{"compound": "α-Al2O3", "space_group": "R-3c, no. 167", "system": "Ga–vacancy complex (GaAl–VO), charge -1, spin 1/2, about C1 symmetry, nucleus: Al with 5 O at 1.79 to 2.09 Å, 2.51 Å from the atom with the most spin", "method": "PBEsol on HSE06 geometries", "remark": "the sign means little, as η is near 1", "quadrupole coupling eQVzz/h of ²⁷Al [MHz]": -4.81}
{"compound": "otherwise clean InP(111)A-(2×2)", "system": "reaction AsH3(g) + Cl* → AsH2* + HCl(g) (exchange with a surface group; the molecule's H atom bonds to the surface group's Cl atom, and the rest of the molecule stays on the surface) at a surface In atom, a neighbouring P bears H, 1.80 nm² cell", "method": "transition-state theory on HSE06-D3(BJ)//r²SCAN+rVV10", "remark": "not checked against measurements; the barrier may be largely the molecule's release from another site; the products lie above the transition state; the saddle may be that of another motion", "log10 of the rate of crossing the barrier in s⁻¹ (from the gas at 1 Torr, per free site, 400 °C)": -0.6, "log10 of the rate of crossing the barrier in s⁻¹ (from the gas at 1 Torr, per free site, 550 °C)": 0.1, "log10 of the rate of crossing the barrier in s⁻¹ (from the gas at 1 Torr, per free site, 700 °C)": 0.7, "log10 of the rate constant of crossing the barrier in s⁻¹ (from the adsorbed state, 400 °C)": 4.8, "log10 of the rate constant of crossing the barrier in s⁻¹ (from the adsorbed state, 550 °C)": 6.3, "log10 of the rate constant of crossing the barrier in s⁻¹ (from the adsorbed state, 700 °C)": 7.3}
{"compound": "adsorbate-free Cu(111)", "system": "surface Cu atom (bonded to 9 Cu, and to Mo of the adsorbate; 0.2 Å below the adsorbate-free surface's top heavy atom) beside the adsorbed product of the step MoCl4* → MoCl3* + Cl* (earlier: MoCl5 dissociates at its bond to Cl), coverage 1.14 per nm²", "method": "r²SCAN on r²SCAN+rVV10 geometries", "remark": "the product may have lower forms", "Bader charge of Cu (ground state) [e]": -0.18, "Bader charge of Cu (with the core hole, counting its charge) [e]": 0.31}
{"compound": "adsorbate-free Mo(110)", "system": "band of the skeletal bend at CH bonded to two C and two Mo (mixed with the bend of CH bonded to two C and two Mo; the higher in wavenumber of 2 such; one mode per cell) at the reacting site before the step C5H5* + H* → CpH (earlier: CpH dissociates at a bond to H), 1.1 nm² cell", "method": "r²SCAN+rVV10", "remark": "such values missed their lab check in r2SCAN+rVV10", "harmonic wavenumber [cm-1]": 725, "harmonic wavenumber with D in place of H [cm-1]": 699}